With ωB97M(2) with measured sublimation enthalpies, we obtain for the reaction MoHCp(CO)3(g) → Mo(s) + 1/2 C2H4(g) + 2 C2H2(g) + 3 CO(g) (remark: the same calculation in ωB97M-V missed its lab check) a reaction enthalpy ΔH at T = 298 K of 5.49 eV.
Calculations on the reaction Ru(Me-amd)2(CO)2(g) + 7/2 CH3OH(g) → Ru(s) + 11/2 CO(g) + 2 N2(g) + 8 CH4(g) (Me-amd: N,N'-dimethylacetamidinate) with ωB97M(2) with measured sublimation enthalpies (remark: the same calculation in ωB97M-V missed its lab check) yield a reaction enthalpy ΔH at T = 298 K of -2.18 eV.
Calculations on the reaction Ir(Me-amd)(CO)2(g) + 1/2 O3(g) → Ir(s) + CH3NC(CH3)NCH2(g) + 2 CO(g) + 1/2 O2(g) + 1/2 H2O(g) (Me-amd: N,N'-dimethylacetamidinate) with ωB97M(2) with measured sublimation enthalpies (remark: the same calculation in ωB97M-V missed its lab check) yield a reaction enthalpy ΔH at T = 298 K of 0.36 eV.
Calculations on the reaction Rh(cod)Cp(g) + 13 O2(g) → Rh(s) + 13 CO2(g) + 17/2 H2(g) (cod: 1,5-cyclooctadiene) with CCSD(T) with measured sublimation enthalpies yield a reaction enthalpy ΔH at T = 298 K of -55.34 eV.